DFT results

bcc-W Σ5 (001) twist grain boundary containing Si, substituting for W, 1.99 solute atoms per nm² by PBEsol + SOC + Landauer transport (remark: the same calculation in r2SCAN missed its lab check on pure metals' clean boundaries; may not be converged) → solute-induced increase in specific grain boundary resistance -0.32 fΩ m², RA product 1.93 fΩ m², mean electron reflection probability 61.2 %, area-normalised Landauer conductance, G/A 0.3165 ×10¹⁵ S/m²
Mn at the Σ3(111)[1-10] symmetric tilt CTB of fcc Ir, substituting for Ir, 1.3 solute atoms per nm² by LDA + Landauer transport (remark: the same calculation in r2SCAN missed its lab check on pure metals' clean boundaries; what a magnetic solute adds depends strongly on the functional; may not be converged) → solute-induced increase in specific grain boundary resistance 0.0483 fΩ m², RA product 0.144 fΩ m², mean electron reflection probability 21.7 %, area-normalised Landauer conductance, G/A 1.506 ×10¹⁵ S/m²
H-decorated Σ27 (115)[1-10] STGB in face-centered cubic Cu, interstitial, 3.01 solute atoms per nm² by r2SCAN + Landauer transport (remark: this method missed its lab check on pure metals' clean boundaries; may depend on the cell's size; may not be converged) → solute-induced increase in specific grain boundary resistance 0.103 fΩ m², RA product 0.225 fΩ m², mean electron reflection probability 20.2 %, area-normalised Landauer conductance, G/A 0.9011 ×10¹⁵ S/m²
Ta impurity at the fcc Rh Σ9 (221)[1-10] symmetric tilt GB, substituting for Rh, 4.62 solute atoms per nm² by LAK + Landauer transport (remark: the same calculation in r2SCAN missed its lab check on pure metals' clean boundaries; may not be converged) → solute-induced increase in specific grain boundary resistance 0.238 fΩ m², RA product 0.634 fΩ m², mean electron reflection probability 59.1 %, area-normalised Landauer conductance, G/A 0.9318 ×10¹⁵ S/m²